DFT results

crystal  space group  case  functional  remark  result
Tl2PdF3Br  Amm2, #38  sheared by +6.75% between the [001] and [100] axes  HSE06  -  avg. NN distance rNN 2.278 Å; d_min(Pd–first shell) 1.968 Å; largest Pd–ligand distance in the first coordination shell 2.016 Å
CrOs3  Pmmn  -  AM05  -  calculated bandgap 0.00 eV
Ti4Mn3Ru  Pmmm  -  PBEsol  -  volume per atom 13.1 Å³/atom
Cs3KF4  R3m, #160  -  PBEsol  doubtful  reciprocal of the direction-averaged inverse hole effective mass 1.752 mₑ
RuPt2NiAl4  Cmmm, #65  -  PBEsol  -  density of states within about 0.2 eV of the Fermi energy 0.335 states/eV per atom
C10H6As4Se4  Fmmm, #69  -  LDA  -  volume per atom 15.6 Å³/atom
Sr10N4SeS3  P1  -  HSE03  -  calculated Eg (direct) 1.534 eV; reciprocal of the direction-averaged inverse hole effective mass 2.038 mₑ
Y4CoCuPd  P2/m  -  r²SCAN  -  bulk modulus B 69 GPa
PdCoO2 delafossite  -  uniaxial strain ε = -2% along [0001]  r²SCAN  -  density of states within about 0.2 eV of the Fermi energy 0.114 states/eV per atom; elastic strain energy 6.826 meV per atom; stress along the uniaxial loading direction (positive for tension) -10.72 GPa
BaHfAsPO8  Cm  +1.6% biaxial strain in the (100) plane  PBEsol  -  volume per atom 15.5 Å³/atom
Ba2PtPdSn4  Amm2  -  MACE-MPA-0 (machine-learned potential)  -  modulus of rigidity (Hill average) 17.01 GPa; polycrystalline Young's modulus (Hill) 45.03 GPa; isotropic Poisson ratio (VRH) 0.323; polycrystalline longitudinal sound velocity 2.896 km s⁻¹; S-wave velocity of the polycrystalline material 1.480 km s⁻¹; Debye temperature derived from elastic moduli 162.4 K
Ti3FeO6  Cmc2_1, #36  -  PET-OMat-S (machine-learned potential)  without LO-TO splitting  ω_max(Γ) 597 cm^-1